First-principles data

We ran PET-OMat-S (machine-learned potential) on trigonal AlVC$_{2}$ (P3m1, #156) (-1% isotropic strain within the (0001) plane) and found that its strain energy is 2.766 meV/atom and its mean biaxial stress (tension positive) is -4.012 GPa.

We ran GGA-PBEsol on TiHfO4 (Pnc2) (on the lattice of SnHfO4) and found that its calculated minimum direct band gap is 2.823 eV.